First-principles data

At the HSE level, the (110) facet of SnPo (space group F-43m, No. 216) (film 10.2 angstroms in thickness) (remark: doubtful: it includes the strain energy of another functional's geometry) shows a surface energy γ of 0.04 J m-2.
At the DFT-LDA level, the (110) facet of Ag$_{8}$Au (space group I4/mmm, No. 139) (film 6.1 angstroms in thickness) (remark: doubtful: it includes the strain energy of another functional's geometry) shows a surface energy γ of 1.31 J m-2.
According to SevenNet-0 (machine-learned potential), the (110) facet of SnCu$_{2}$Sc$_{2}$ (space group Cmmm, No. 65) (film 3.9 angstroms in thickness) has a surface energy γ of 1.31 J m-2.
At the HSE level, the (010) facet of ZnCu$_{5}$Au$_{4}$ (space group C2/m, No. 12) (film 7.7 angstroms in thickness) (remark: doubtful: it includes the strain energy of another functional's geometry) shows a surface energy γ of 1.18 J m-2.
At the r2SCAN+rVV10 level, the (010) facet of Cu$_{5}$Ni (space group Amm2, No. 38) (film 5.0 angstroms in thickness) (remark: doubtful: it includes the strain energy of another functional's geometry) shows a surface energy γ of 2.24 J m-2.
According to DFT-LDA, the (010) surface of Ti3Ru (space group Immm) (4.4 Å film) has a surface energy γ of 2.27 J m-2.
According to GGA-PBEsol, the (111) surface of Ti6CSb2 (space group Fm-3m) (4.8 Å film) has a surface energy γ of 1.56 J m-2.
At the GGA-PBEsol level, the (11-20) surface of CaScCu2Ge2 (space group P-3m1) (6.3 Å film) shows a surface energy γ of 1.48 J m-2.
At the r²SCAN level, the (001) facet of MoW$_{2}$ (space group I4/mmm, No. 139) (film 9.4 angstroms in thickness) shows a surface energy γ of 4.36 J m-2.
According to DFT-LDA, the (100) facet of GaMgAs (space group C2, No. 5) (film 3.7 angstroms in thickness) (remark: doubtful: it includes the strain energy of another functional's geometry) has a surface energy γ of 0.63 J m-2.
At the PET-OMAD-S (machine-learned potential) level, the (010) surface of BaIr2Sn2 (space group Fddd) (5.8 Å film) shows a surface energy γ of 1.03 J m-2.
According to r²SCAN, the (10-10) surface of Ti2GaC MAX phase (space group P63/mmc) (5.3 Å film) has a surface energy γ of 2.56 J m-2.
According to HSE, the (110) facet of Al$_{2}$FeMn (space group Fm-3m, No. 225) (film 8.2 angstroms in thickness) (remark: doubtful: it includes the strain energy of another functional's geometry) has a surface energy γ of 0.96 J m-2.
At the HSE level, the (110) facet of AuPd$_{4}$W (space group Pmmm, No. 47) (film 4.5 angstroms in thickness) (remark: doubtful: it includes the strain energy of another functional's geometry) shows a surface energy γ of 1.42 J m-2.
At the r²SCAN level, the (010) surface of ZrTaC2 (space group Pmmn) (6.8 Å film) shows a surface energy γ of 1.57 J m-2.
At the PET-OMat-S (machine-learned potential) level, the (010) facet of orthorhombic beryllium silicon nitride (film 5.7 angstroms in thickness) shows a surface energy γ of 2.23 J m-2.
According to vdW-DF3-opt1, the (010) surface of MnP-type IrSi (space group Pnma) (8.1 Å film) (remark: doubtful: it includes the strain energy of another functional's geometry) has a surface energy γ of 2.19 J m-2.
At the WC level, the (100) surface of CsHO (space group Pnma) (8.8 Å film) (remark: doubtful: it includes the strain energy of another functional's geometry) shows a surface energy γ of 0.25 J m-2.
At the SevenNet-l3i5 (machine-learned potential) level, the (100) facet of Fe$_{4}$YbGe$_{2}$ (space group P4$_{2}$/mnm, No. 136) (film 7.1 angstroms in thickness) shows a surface energy γ of 0.92 J m-2.
At the r2SCAN+SOC level, the (111) facet of Tl$_{3}$Ca (space group Pm-3m, No. 221) (film 5.5 angstroms in thickness) (remark: doubtful: it includes the strain energy of another functional's geometry) shows a surface energy γ of 0.44 J m-2.
According to HISS, the (100) facet of Al$_{3}$In$_{2}$P$_{2}$As$_{3}$ (space group C2, No. 5) (film 13.6 angstroms in thickness) (remark: doubtful: it includes the strain energy of another functional's geometry) has a surface energy γ of 1.20 J m-2.
According to HSE, the (001) facet of Rh$_{2}$Mo (space group Pnma, No. 62) (film 4.1 angstroms in thickness) (remark: doubtful: it includes the strain energy of another functional's geometry) has a surface energy γ of 2.85 J m-2.
According to GGA-PBEsol, the (10-11) facet of yttrium hypocarbide electride (film 15.2 angstroms in thickness) has a surface energy γ of 1.27 J m-2.
According to PET-OMat-S (machine-learned potential), the (100) facet of PtCaBa (space group P4/nmm, No. 129) (film 9.4 angstroms in thickness) has a surface energy γ of 0.29 J m-2.
According to HSE, the (0001) facet of InCu$_{3}$ (space group P6$_{3}$/mmc, No. 194) (film 8.6 angstroms in thickness) (remark: doubtful: it includes the strain energy of another functional's geometry) has a surface energy γ of 1.00 J m-2.
According to HSE12s, the (001) surface of YIrSn (space group Pnma) (4.0 Å film) (remark: doubtful: it includes the strain energy of another functional's geometry) has a surface energy γ of 1.26 J m-2.
At the GGA-PBEsol level, the (11-20) facet of CoSrAsO$_{6}$ (space group P312, No. 149) (film 4.9 angstroms in thickness) shows a surface energy γ of 0.65 J m-2.
According to PET-MAD-S 1.6 (machine-learned potential), the (11-20) surface of BaCuBi (space group P-6m2) (6.9 Å film) has a surface energy γ of 0.72 J m-2.
According to PBEsol+D3, the (11-20) surface of CsCO3 (space group R-3c) (8.9 Å film) (remark: doubtful: it includes the strain energy of another functional's geometry) has a surface energy γ of 0.24 J m-2.
According to HSE, the (010) surface of CdZnS2 (space group Pmc21) (13.8 Å film) has a surface energy γ of 0.41 J m-2.
At the r2SCAN+SOC level, the (0001) surface of Pt2Ga2Al (space group P-3m1) (10.3 Å film) (remark: doubtful: it includes the strain energy of another functional's geometry) shows a surface energy γ of 1.26 J m-2.
At the GAM level, the (110) facet of Al$_{5}$Ni$_{4}$Ru (space group P4/mmm, No. 123) (film 8.3 angstroms in thickness) (remark: doubtful: it includes the strain energy of another functional's geometry) shows a surface energy γ of 2.27 J m-2.